Hf6NbSn2 (P-62m, hexagonal) by r²SCAN => ⟨V_Bader⟩(Hf) 18.4 Å³, ⟨V_Bader⟩(Nb) 26.9 Å³, ⟨V_Bader⟩(Sn) 30.6 Å³
NiHI3 (P-1) by r²SCAN+U+rVV10 => ⟨V_Bader⟩(Ni) 12.7 Å³, ⟨V_Bader⟩(H) 6.2 Å³, ⟨V_Bader⟩(I) 40.7 Å³
Y6Rh5Au (Cmmm, orthorhombic) by r²SCAN => ⟨V_Bader⟩(Y) 14.7 Å³, ⟨V_Bader⟩(Rh) 25.9 Å³, ⟨V_Bader⟩(Au) 27.4 Å³
Ca2Cu2O5 (Pna2_1, orthorhombic) by r²SCAN => ⟨V_Bader⟩(Ca) 12.0 Å³, ⟨V_Bader⟩(Cu) 10.2 Å³, ⟨V_Bader⟩(O) 14.3 Å³